We ran ωB97M-V/SMD//B3LYP-D4 on aqueous OH⁻ etching of the Si–O bond of Si(OH)3-OC(O)CH3 (cluster model of deposited SiO2) (3 added explicit waters, c(etchant) = 1 mol/L, along the associative path) (remark: this method missed its lab check) and found that its gas-phase electronic term ΔE‡_gas of the Gibbs energy of activation at 25 °C is 69.9 kJ/mol, its implicit solvation contribution to the free energy barrier at 25 °C is -18.3 kJ/mol, its zero-point vibrational energy (ZPVE) contribution to the Gibbs energy of activation at 25 °C is -5.2 kJ/mol, its thermal enthalpy contribution to ΔG‡ at 25 °C is -3.4 kJ/mol and its −TΔ‡S (25 °C) is 8.0 kJ/mol. We ran r2SCAN+rVV10 on an individual tungsten adatom on a two-monolayer pseudomorphic molybdenum film on Ta(110) (remark: not checked against measurements; the added element's arrangement is assumed) and found that its lowest hopping diffusion barrier is 0.817 eV. We ran rev-vdW-DF2 with spin-orbit coupling on an AbA–BcB–CaC–BcB–CaC–BcB-stacked 6-layer WS2 slab (stacking written from the bottom layer up, anion sites capitalized) (remark: not checked against measurements) and found that its difference in mean electrostatic potential at the atomic sites (layer 2 minus layer 1, counted from the bottom) is -51.7 mV, its difference in mean electrostatic potential at the atomic sites (layer 3 minus layer 2, counted from the bottom) is -59.6 mV, its difference in mean electrostatic potential at the atomic sites (layer 4 minus layer 3, counted from the bottom) is 59.1 mV, its difference in mean electrostatic potential at the atomic sites (layer 5 minus layer 4, counted from the bottom) is -59.2 mV and its difference in mean electrostatic potential at the atomic sites (layer 6 minus layer 5, counted from the bottom) is 50.7 mV. We ran r2SCAN on r2SCAN+rVV10 geometries on a Cl atom (bonded to Al, and to Al of the surface; Cl-Al 2.61 Å, Cl-surface Al 2.18 Å) of intact adsorbed AlCl3 on bare non-crystalline Al2O3 (surface coverage 0.90 nm⁻²) (remark: one small patch, and a learned potential made the glass; partly dissociated, with a bond stretched by over 18%; a bond of the surface opens) and found that its ground-state QTAIM charge of Cl is -0.81 e, its Bader charge of Cl with the core hole (hole charge included) is 0.00 e and its number of electrons gained by the adsorbate on core-hole formation from Bader analysis, which overestimates the charge transfer is 0.15. We ran rev-vdW-DF2 on H out-diffusion at the stepped Rh(211) surface (H overlayer of areal density 15.5 nm⁻² (11 atoms per cell), most weakly held atom rising from its optimal site 2.15 to 4.3 Å beneath the surface to its optimal site no more than 2.15 Å beneath it, remainder left adsorbed) (remark: not checked against measurements) and found that its overall ΔE‡ (no ZPE correction) is 0.37 eV, its ZPE correction to the activation energy is 0.08 eV and its pre-exponential factor at 300 °C is 5.9e+12 s⁻¹. When Ga–N bond cleavage in Ga(OH)F(H2O)-NHGa(OH)2(H2O) (a cluster model of GaN) by F⁻ in aqueous solution (plus 3 explicit H2O, etchant conc. 1 M, route beginning with attachment of the incoming group to the metal) is calculated with LC-ωPBE-D3(BJ)/SMD//B3LYP-D4 (remark: this method missed its lab check; the metal has fewer neighbors than in many solids, so may react far more easily than its film; the metal may hold too few waters; ωB97M-V's barriers on metals are below measured ones; forms with a further bridge, which can be much lower, were left out), the Gibbs free energy barrier at 25 °C (largest rise from the reactants or any preceding minimum) is 56.4 kJ/mol and the log10(k_Eyring/s⁻¹) per bond at 25 °C with 1 mol/L etchant is 2.9. When the reaction O-H* + SiCl4 → O-SiCl3* + HCl (first ligand exchange) on hydroxylated anatase TiO2(001), with 4.7 terminal OH per nm² (1.28 nm² cell) is calculated with ωB97M-V//r2SCAN+rVV10 (remark: not checked against measurements), the ΔE_rxn from the separated reactants to the separated products, at the most favourable site found is -0.61 eV. We ran PBEsol on Zn ad-cluster of 5 atoms on Ti(0001) (most stable configuration found, no reaction with the surface) (remark: the same calculation in r2SCAN+rVV10 missed its lab check; a larger cell may hold a lower, longer shape; the program warned about an electronic state; the slab's magnetism may be an artefact) and found that its energy released per atom when isolated adatoms aggregate into the cluster (positive if exothermic) is 0.11 eV, its E_(N−1) + E_1 − E_N (adsorbed clusters and isolated adatom) is 0.22 eV, its E_f/atom, referenced to the bulk metal is -0.39 eV, its cohesive energy per atom of the adsorbed cluster, including its bonding to the surface, vs. free atoms (positive = bound) is 1.98 eV and its splitting energy into 3-atom + 2-atom adsorbed clusters is 0.28 eV. When an antiparallel bilayer of CdCl2 on SnSe2 in AbC BaC stacking (sites lettered from the bottom, anions in capitals, strained to a common lattice) is calculated with r2SCAN+rVV10 (remark: not checked against measurements), the VBM energy at 0.25 of the Γ→M path referenced to the vacuum level above is -6.269 eV, the wavefunction weight on layer 1 from the bottom at the valence band edge E_v is 100 %, the wavefunction weight on layer 2 from the bottom at the valence band edge E_v is 0.00 %, the conduction band minimum at M relative to the top vacuum level is -5.181 eV, the CBM weight on layer 1 from the bottom is 99 % and the CBM weight on layer 2 from the bottom is 1 %. We ran RPBE//r2SCAN+rVV10 on the ligand transfer O* + Htfac → O-H* + tfac* (tfac = trifluoroacetylacetonate), which hands tfac to a top Hf atom (originally bonded to 6 O) on clean (-111)-oriented slab of monoclinic HfO2 (lateral cell area of 1.31 nm²) (remark: not checked against measurements) and found that its E_ads before reaction (negative = bound) is 0.28 eV, its reaction energy from the separated reactants to the product is -0.46 eV and its E_product − E_reactants, with the surface in its lowest-energy form found is -0.81 eV. When GaSb (F-43m) with C replacing 1.56% of the Sb atoms (2.7×10²⁰ cm⁻³) (periodic dopant array, charge state q = 0, cell fixed to the undoped r2SCAN+rVV10 lattice, no SOC) is calculated with LAK on r2SCAN geometries (remark: not checked against measurements), the M_rms·V_cell for dopant scattering of holes (q = 0.45 Å⁻¹, states 0.22 eV from E_v) is 18 eV Å³. When Zr(CH3NCH2) adsorbate on D0₂₃-type ZrAl3(110), Al termination is calculated with rev-vdW-DF2, the net QTAIM charge on the adsorbate is -0.48 e, the work function change upon adsorption at one adsorbate per 1.47 nm² is -0.59 eV and the highest adsorbate normal-mode frequency (harmonic approximation) is 2987 cm-1. We ran r2SCAN ΔSCF on r2SCAN+rVV10 geometries on a W atom (in Cl4W; bonded to 4 Cl, and to 3 Pt of the surface) of the adsorbed product of the step WCl5 → WCl4* + Cl* on adsorbate-free Pt (111) facet (surface coverage 0.94 nm⁻²) (remark: not checked against measurements; the program warned about the relaxation's electronic state; the product may have lower forms; less sure for a transition metal in a compound) and found that its XPS chemical shift of W 4f7/2 vs. W bonded to 6 F in WF6(g) (adsorbate-free surface work function added) is -7.03 eV, its initial-state W 4f7/2 binding energy shift (vs. W bound to 6 F in gaseous WF6, work function of the adsorbate-free surface added) is -2.59 eV and its final-state (FS) term of the W 4f7/2 CLS (ref. W bound to 6 F in WF6 gas, adsorbate-free surface WF added) is -4.44 eV. When an O atom (bonded to 2 In and 2 Zn; 2.40 Å from the defect) at an O vacancy (charge +2; the missing O was bonded to 3 In and 1 Zn; nearest metals Zn at 2.2 Å, In at 2.4 Å, In at 2.5 Å, In at 2.6 Å and In at 3.0 Å) in amorphous 5:1:3 indium-gallium-zinc oxide is calculated with r2SCAN (remark: such values missed their lab check; a learned potential made the glass), the oxygen-17 quadrupolar coupling C_Q is -1.81 MHz and the electric field gradient asymmetry parameter is 0.32. We ran r2SCAN + T-matrix and Boltzmann transport on the point defect Ti_C in carbon (space group Fd-3m, cubic) (net charge -1, 1 unpaired e⁻, 1E20 defects/cc, temperature 300 K, relaxation-time approx., free-carrier scattering omitted) (remark: this method missed its lab check on dopants that give free carriers; leaves out scattering by the defect's spin or reorientation; rough, as its electronic state depends on the k-points) and found that its phonon frequency at 50% thermal conductivity accumulation is 9.4 THz and its cutoff phonon mean free path for 50% accumulation of κ_lat is 160 nm. When the reaction Si3H8* → SiH3SiH2* + SiH3* on Ru/Si-terminated CsCl-type RuSi(110) precovered with 2.1 tmm per nm² (0.97 nm² cell, tmm: trimethylenemethane) is calculated with harmonic transition-state theory on rev-vdW-DF2 (remark: this method missed its lab check on clean surfaces' barriers; a bond is so stretched that an adsorbate may be little more than its pieces; the barrier may be far too high, as the path may not begin at the reactant's lowest pose; the layer rearranges into a higher form than its reference, and a lower one may exist), the common logarithm of the rate constant of the back reaction in s⁻¹ per site, at 300 °C and unit coverages is -8.6. When SiCl2OC(CH3)(CHC(CH3)(O)) adsorbed on Co/Si-terminated CoSi2(110) is calculated with rev-vdW-DF2, the net QTAIM charge on the adsorbate is -1.88 e, the work function change upon adsorption at one adsorbate per 1.62 nm² is -0.12 eV and the highest adsorbate normal-mode frequency (harmonic approximation) is 3057 cm-1. We ran HSE06 ΔSCF on r2SCAN+rVV10 geometries on an I atom (bonded to Si of the surface) of reacted SiH2I2 (split into FH2ISi (with F from the slab, with no bond to the surface) and I (on Si)) on fluorine-passivated Si(100)-2×1 surface with a single F on every dimer atom (surface coverage 0.85 nm⁻²) (remark: its lab check passed, but had no case like this; other products may be lower) and found that its E_B(I 3d5/2) (adsorbate-free surface E_vac = 0, calibrated to one experimental line) is 625.79 eV. We ran ωB97X-D3(BJ) on the transition state for the gas-phase protolysis reaction GaH2(C2H5) + H2 → GaH3 + C2H6 (singlet PES) and found that its absolute frequency of the imaginary mode is 1504 cm-1, its Ga–H bond length (additional bond between the reactants) is 1.66 angstrom, its MBO of the extra Ga–H bond between the two reactants is 0.32 and its sum of Hirshfeld charges on the atoms of the first reactant is 0.01 e. When the reaction NH* → H* + N* on Mo(321) precovered with 14.4 NH per nm² (1.11 nm² cell) is calculated with harmonic transition-state theory on optB88-vdW//rev-vdW-DF2 (remark: the same calculation in rev-vdW-DF2 missed its lab check on clean surfaces' barriers; the layer rearranges into a higher form than its reference, and a lower one may exist; the search may have missed a lower arrangement of the layer), the log10 of the rate constant of the forward reaction in s⁻¹ at 200 °C is 4.3, the log10 of the rate constant of the forward reaction in s⁻¹ at 300 °C is 5.8, the log10 of the rate constant of the forward reaction in s⁻¹ at 400 °C is 6.9 and the common logarithm of the rate constant of the back reaction in s⁻¹ per site, at 300 °C and unit coverages is 0.8. When B on C's site next to B on C's site in 3C-SiC (space group F-43m) (3C polytype, charge -1, spin 1/2, about C2v symmetry, nucleus: Si with 3 C at 1.89 to 1.90 Å and 1 B at 1.92 Å, 1.92 Å from the atom with the most spin, mean of 4 alike) is calculated with PBEsol on HSE06 geometries, the Voronoi spin population of the atom is 0.004 electrons. We ran ωB97X-D3(BJ) on the gas-phase protolysis NbH3Cp2 + N2H4 → NbH3(NH2NH)Cp + CpH and found that its ΔS‡(298 K, 1 bar) relative to separated reactants on the singlet surface is -167.2 J/(mol K) and its zero-point energy correction to the activation enthalpy from separated reactants (singlet pathway) is -8.7 kJ/mol. When the reaction SiClI3* → SiClI2* + I* on Mo/Si-terminated tetragonal MoSi2(110) is calculated with harmonic transition-state theory on r2SCAN+rVV10//rev-vdW-DF2 (remark: the same calculation in rev-vdW-DF2 missed its lab check on barriers; the barrier may be too low, as DFT didn't follow the whole path), the log10 of the rate constant of the forward reaction in s⁻¹ at 200 °C is 9.1, the log10 of the rate constant of the forward reaction in s⁻¹ at 300 °C is 9.7, the log10 of the rate constant of the forward reaction in s⁻¹ at 400 °C is 10.1, the common logarithm of the rate constant of the back reaction in s⁻¹ per site, at 300 °C and unit coverages is 1.9 and the log10 of the reactive sticking coefficient at 300 °C is 0.0. When an O atom (bonded to 2 In and 1 Ga; 3.92 Å from the defect) at interstitial H (charge -1; as a hydroxyl; nearest metals In at 2.6 Å, Ga at 2.7 Å, In at 2.8 Å, Ga at 2.8 Å and In at 2.8 Å) in amorphous In-Ga-Zn oxide (In:Ga:Zn = 2:2:1) is calculated with r2SCAN (remark: such values missed their lab check; a learned potential made the glass; metals trap two of the electrons, and in HSE06 such forms are almost never as stable as charge +1; includes a lasting rearrangement of the glass), the oxygen-17 quadrupolar coupling C_Q is 5.15 MHz and the electric field gradient asymmetry parameter is 0.72. We ran HSE06 ΔSCF on r2SCAN+rVV10 geometries on an F atom (bonded to C, and to Zr of the surface) of intact adsorbed hexafluorobutadiene on hydroxyl-covered monoclinic ZrO2(-111) with a bridging OH density of 4.5 × 10¹⁴ cm⁻² (surface coverage 0.75 nm⁻²) (remark: not checked against measurements) and found that its F 1s core-level shift relative to F bonded to C in gas-phase C4F6 (heavy-atom neighbor at 1.31 Å) is -3.42 eV. When a W atom (bonded to 5 Cl, and to 3 Cu of the surface) of intact adsorbed WCl5 on adsorbate-free Cu (111) facet (surface coverage 1.14 nm⁻²) is calculated with r2SCAN on r2SCAN+rVV10 geometries (remark: may be in another magnetic state), the ground-state QTAIM charge of W is 1.73 e, the Bader charge of W with the core hole (hole charge included) is 1.35 e, the W atomic spin moment (ground state) is 0.10 μ_B, the site-resolved W spin moment after core-hole creation is 1.91 μ_B and the number of electrons gained by the adsorbate on core-hole formation from Bader analysis, which overestimates the charge transfer is 1.16. When a surface O atom (bonded to 2 H and Al; donating an H bond to Cl, donating an H bond to O; level with the adsorbate-free surface's top heavy atom) beside intact adsorbed AlCl3 on AlN(0001) with 75% OH and 25% H2O on the top-layer Al sites (surface coverage 1.00 nm⁻²) is calculated with HSE06 ΔSCF on r2SCAN+rVV10 geometries (remark: its lab check passed, but had no case like this; the slab has an unscreened polarization field; the surface is metastable, as it has a lower form; the slab's own field lowers the top's lines by roughly 0.55 eV against the substrate's; a bond of the surface opens), the E_B(O 1s) (adsorbate-free surface E_vac = 0, calibrated to one experimental line) is 537.77 eV. We ran LAK on r2SCAN geometries on a Ga atom (bonded to 5 O; to 4 O without the defect; 3.56 Å from the defect) at interstitial H (charge -1; as H on metal; nearest metals Ga at 1.5 Å, In at 2.2 Å, Ga at 2.7 Å, Ga at 3.1 Å and Ga at 3.2 Å) in amorphous In-Ga mixed oxide with a molar In-to-Ga ratio of 1:5 (remark: such values missed their lab check; a learned potential made the glass; usually not the lowest form at this charge) and found that its gallium-71 quadrupolar coupling C_Q is 11.4 MHz. We ran HSE06 on Al on Zr's site next to F on O's site in HfZrO4 (space group Pc) (polar orthorhombic phase, Hf and Zr in alternate (001) planes, charge -1, spin 1/2, on the O site with 1 Hf and 2 Zr at a mean 2.11 Å, about C1 symmetry, nucleus: O with 2 Zr at 2.11 to 2.31 Å and 2 Hf at 2.13 to 2.18 Å, 2.31 Å from the atom with the most spin) and found that its isotropic ¹⁷O hyperfine constant A_iso is -8.71 MHz, its axial component of the ¹⁷O hyperfine tensor, (A∥ − A_iso)/2 is -6.13 MHz, its ¹⁷O quadrupole coupling constant is -1.05 MHz, its asymmetry parameter η is 0.88, its Voronoi spin population of the atom is 0.079 electrons and its spin-up minus spin-down s occupation in the atom's PAW sphere is 0.001 electrons. We ran r2SCAN-D4/SMD//B3LYP-D4 on the aqueous cleavage of the Si-O bond of Si(OH)F2-OSi(OH)3 (a cluster model of SiO2) by F⁻ with NH4⁺ (3 further explicit waters, etchant at 1 mol/L, its parts already together, associative path) (remark: this method missed its lab check; the change with temperature is unreliable) and found that its log10 of the per-bond transition state theory rate in s⁻¹ at 80 °C with 1 M preformed etchant complex is 4.7. We ran rev-vdW-DF2 on r2SCAN+rVV10 geometries on the reaction Ta-O + HBr → Ta-Br + H-O of one molecule with one Ta-O bond in amorphous Ta2O5 network (average of 3 typical bonds) (remark: the same calculation in r2SCAN+rVV10 missed its lab check on reaction energies; a learned potential made the glass; the search is unsure in glasses with a metal; many such bonds gave no path; at some sites the attacked bond doesn't fully break; at some sites the search may have missed a lower form; at some sites it includes a lasting rearrangement of the glass) and found that its reaction energy relative to the gas-phase molecule and the pristine glass (negative = exothermic) is 1.73 eV. We ran r2SCAN with semicore states on a Zn atom (bonded to 4 O at 1.91 to 2.06 Å) (the lower in coupling of 2 such) in amorphous In-Zn mixed oxide with a molar In-to-Zn ratio of 2:1 (defect-free, melt-quenched sample 5) (remark: such values missed their lab check; a learned potential made the glass) and found that its ⁶⁷Zn C_Q is -24.2 MHz.